According to optB88-vdW//rev-vdW-DF2, the reaction SiH2F* → SiH2* + F* on Mo(110) (remark: not checked against measurements) has a reaction energy (each species adsorbed separately) of 0.09 eV.
At the DD-RSH-CAM level, a substitutional carbon impurity at the oxygen site (C_O) in quartz-type germanium dioxide (remark: this charge state isn't settled) shows a distance from the C atom to its nearest neighbour, O (charge +4) of 1.11 Å, a displacement of the C atom from the lattice site (charge +4) of 1.13 Å, a distance from the C atom to its nearest neighbour, O (charge +2) of 1.18 Å, a displacement of the C atom from the lattice site (charge +2) of 0.43 Å, a distance from the C atom to its nearest neighbour, O (charge 0) of 1.19 Å and a displacement of the C atom from the lattice site (charge 0) of 0.36 Å.
At the r²SCAN+rVV10 level, the reaction Si-C + HBr → Si-Br + H-C of one molecule with one Si-C bond in hydrogenated amorphous silicon carbonitride (SiCN:H) with 39% H (modelled as Si36N22C28H54) (at one 1.87 Å bond picked as typical, with the attacked Si bonded to 1 N and 3 C, and the leaving C to 2 H and 2 Si at angles of 105°, 113° and 117° to the bond, at the transition state) (remark: the glass is a bond-switching model; other bonds change too; the highest of 2 saddles) shows a Bader charge of the attacked Si of 2.68 e, a Bader charge of the leaving C of -0.80 e, a Bader charge of the molecule's Br of -0.64 e and a Bader charge of the transferred H of -0.07 e.
According to rev-vdW-DF2, the reaction CH3C(O)NC* → CH2C(O)NC* + H* on Ru(10-15) has a C-H distance in the transition state (breaking bond) of 1.55 Å, a magnitude of the transition state's imaginary frequency (rigid slab) of 916 cm-1, a net Bader charge on the adsorbate in the transition state of -1.08 e and a zero-point correction to the forward barrier of -0.16 eV.
According to DFT-r2SCAN, Zr2Be17 intermetallic (R-3m) (cell and coordinates from the r²SCAN meta-GGA) has a product ρλ of resistivity and mean free path (constant mean free path, along a) of 18.5 ×10⁻¹⁶ Ω m², a product ρλ of resistivity and mean free path (constant mean free path, along c) of 17.7 ×10⁻¹⁶ Ω m² and a product ρλ of resistivity and mean free path (constant mean free path, from the conductivity's mean over directions) of 18.3 ×10⁻¹⁶ Ω m².
At the PBE0-D3(BJ) level, gaseous HfPhCl3 shows a Hf-C distance (centre to ligand) of 2.160 Å, a Hf-Cl distance (centre to ligand) of 2.315 Å, an intrinsic atomic orbital charge on the central Hf of 1.28 e and a Bader charge on the central Hf of 2.38 e.
At the ωB97M-V//ωB97X-D3(BJ) level, the gas-phase dissociative ionization e⁻ + Y(EtCp)2 → Y(EtCp) + EtCp⁺ + 2 e⁻ (remark: not checked against measurements; a ground state's spin is unsure) shows a thermochemical threshold energy at 0 K of 11.99 eV.
According to PBEsol on HSE06 geometries, the model's 3 O atoms bonded to two Si and one Hf in the amorphous HfSiO4 in a stack of HfSiO4 on Si(001) (remark: atoms' shifts narrowly missed their lab check; one small model of the interface) has a mean initial-state O 1s binding-energy shift (relative to the mean line inside the amorphous HfSiO4) of 1.14 eV, a lowest initial-state O 1s binding-energy shift (relative to the mean line inside the amorphous HfSiO4) of 0.83 eV and a highest initial-state O 1s binding-energy shift (relative to the mean line inside the amorphous HfSiO4) of 1.30 eV.
According to r²SCAN on HSE06 geometries, a titanium–vacancy defect pair (Ti_Hf–Vac_O) in monoclinic hafnium oxide (charge 0, spin 1, on the O site with 3 Hf at a mean 2.08 Å, about C1 symmetry, nucleus: Ti with 6 O at 2.04 to 2.26 Å, part of the defect and with the most spin) (remark: transition-metal guests' couplings missed their lab check; the orbital term is left out, and may be large; in a test radical the isotropic part was over 25% off the all-electron value) has an axial ⁴⁷Ti hyperfine coupling b (A∥ = a + 2b) of 7.42 MHz.
At the harmonic transition-state theory on rev-vdW-DF2 level, the reaction Al(CH3CH(CH2)CH3)I2* → Al(CH3CH(CH2)CH3)I* + I* on Al-terminated Al3Ta(110) (remark: this method missed its lab check on barriers) shows a log10 of the forward rate constant in s⁻¹ (200 °C) of 9.6, a log10 of the forward rate constant in s⁻¹ (300 °C) of 10.2, a log10 of the forward rate constant in s⁻¹ (400 °C) of 10.6, a log10 of the backward rate constant in s⁻¹ (300 °C, per site at unit coverages) of 11.8 and a log10 of the reaction probability per collision from the gas (300 °C) of 0.0.
At the RPBE//r²SCAN+rVV10 level, the reaction N-H* + SiMe3Cl → N-SiMe2Cl* + CH4 (first ligand exchange) on β-Si3N4(0001) surface with 6.0 NH2/nm² and 6.0 NH/nm² (in-plane supercell area 1.50 nm²) (remark: not checked against measurements) shows an adsorption energy before reaction (negative if bound) of 0.16 eV, a reaction energy (from the separated reactants to the separated products) of -0.38 eV, a reaction energy (from the separated reactants to the adsorbed products, before desorption) of -0.28 eV and a desorption energy of the gaseous product of -0.10 eV.
At the DFT-r2SCAN level, a substitutional carbon impurity at the magnesium site (C_Mg) in magnesium oxide (MgO) (Fm-3m) (net charge -2 e, 2 unpaired e⁻, C relaxed off-site as in an interstitial-vacancy complex) shows a distance from C to O (the nearest O among the neighbors of C and of its starting site) of 1.36 Å, a stretching force constant between C and O (the nearest O among the neighbors of C and of its starting site) of 35.6 eV/Å², a distance from C to Mg (the 2 nearest Mg among the neighbors of C and of its starting site) of 2.09 Å, a stretching force constant between C and Mg (the 2 nearest Mg among the neighbors of C and of its starting site) of 7.5 eV/Å², a distance from C to O (the 2nd to 3rd nearest O among the neighbors of C and of its starting site) of 2.64 Å and a stretching force constant between C and O (the 2nd to 3rd nearest O among the neighbors of C and of its starting site) of 2.0 eV/Å².
At the r²SCAN + T-matrix and Boltzmann transport level, a substitutional chlorine impurity at the phosphorus site (Cl_P) in zinc-blende gallium phosphide (q = +2, defect density 1×10²⁰ cm⁻³, without phonon-carrier scattering) (remark: this method missed its lab check on dopants that give free carriers; the defect's scattering is probably a little low) shows a lattice thermal conductivity at 300 K (free paths limited by boundaries to 20 nm) of 5.95 W/(m K), a lattice thermal conductivity at 300 K (free paths limited by boundaries to 100 nm) of 11.7 W/(m K) and a lattice thermal conductivity at 300 K (free paths limited by boundaries to 1000 nm) of 20.6 W/(m K).
At the rev-vdW-DF2 level, RhCl3* → RhCl2* + Cl* on Rh(211) (remark: this method puts whole depositions too far uphill) shows a reaction energy (each species adsorbed separately) of -0.46 eV.
According to DD-r²SCAN, the tin–vacancy pair (Sn_Si–Vac_Si) in c-silicon (M_tot = 1 μ_B at q = -1, M_tot = 0 μ_B at q = -2) (remark: it has rearranged away from the named sites; such barriers missed their lab check, and real ones can be far lower) has a classical capture barrier from the configuration-coordinate curves (electron capture at charge -1) of 0.10 eV and a Marcus capture barrier (electron capture at charge -1) of 0.11 eV.
According to B3LYP-D4/C-PCM, the aqueous cleavage of the Si-Si bond of Si(OH)3-SiH3 (a cluster model of silicon) by NH2O⁻ (3 further explicit waters, etchant at 1 mol/L, associative path) (remark: this method missed its lab check; B3LYP-D4 and ωB97M-V disagree, so the saddle may be misplaced) has a Gibbs energy rise at 25 °C (between the two points that set ωB97M-V's barrier) of 73.4 kJ/mol.